the reaction Zr(cyclo[C(CH2)CHCHCHCH])* → Zr* + cyclo[C(CH2)CHCHCHCH]* on Si-terminated ZrSi2(021) (axes c < a < b) was studied in rev-vdW-DF2 (remark: this method missed its lab check; a much lower path may exist), where its activation energy from the adsorbed reactant equals 2.40 eV.
orthorhombic ZrO2 (space group Pbca, antipolar) (clamped to the polar phase's (011) plane at -2% biaxial strain, in its own lowest orientation) was studied in LDA (remark: not checked against measurements), where its smallest of the three pseudocubic lattice parameters equals 4.999 Å, its bpc (apc ≤ bpc ≤ cpc) equals 5.024 Å and its longest pseudocubic lattice constant equals 5.109 Å.
Within r2SCAN ΔSCF on r2SCAN+rVV10 geometries, a C atom (bonded to 3 H and Al; one of 2 alike) of intact adsorbed AlMe2Cl on unpassivated germanium (100) in the p(2×2) tilted-dimer structure (coverage 0.78 per nm²) (remark: its lab check passed, but had no case like this; at best metastable, as a reacted form is lower) is found to have a C 1s core-level binding energy (CLBE, from the surface's pre-adsorption vacuum level, aligned to one measured peak) of 288.06 eV.
Within BEEF-vdW on rev-vdW-DF2 geometries, an ordered monolayer of the thiol C4H10S (R-SH → RS* + H*, R = butyl, H* on a surface anion) on uncoated rutile-phase GeO2(110) (3.74 molecules per nm², 2 per cell) (remark: this kind of calculation missed its lab check; sensitive to the slab's thickness; such changes were mostly too negative) is found to have a work function change upon coating (vacuum level shift, no band bending) of -1.82 eV.